Computed values

Pb2FeAsO6 [Fm-3m]
functional: DFT-PBEsol
remark: not the ground state; doubtful
hole mass (harmonic mean over directions): 0.665 m_e

Cs2PbHgCl6 [Fm-3m], uniaxial strain ε = -1.2% along [111]
functional: DFT-r2SCAN
hole mass (harmonic mean over directions): 0.485 m_e
energy relative to the unstrained cell: 0.337 meV/atom
uniaxial stress, positive in tension: -0.258 GPa

alpha-quartz GeO2 [P3_121], uniaxial strain ∥ [1-100]: +1.5%, transverse dimensions constant
functional: DFT-PBEsol
remark: doubtful
hole mass (harmonic mean over directions): 5.314 m_e

Pb2CdBeSe4 [P3m1]
functional: r²SCAN+rVV10
hole mass (harmonic mean over directions): 0.712 m_e